compound & symmetry & system & method & work function φ [eV] \\
\hline
TiIrSi(101) surface & No. 62 & - & r2SCAN & 4.18 \\
SrHfP$_{2}$(10$\bar{1}$4) surface & No. 166 & - & r2SCAN & 3.74 \\
Nb5Si4 & P41212 & (100) surface & r2SCAN & 4.35 \\
Sc$_{3}$Ir$_{4}$Al(112) surface & No. 47 & - & r2SCAN & 4.31 \\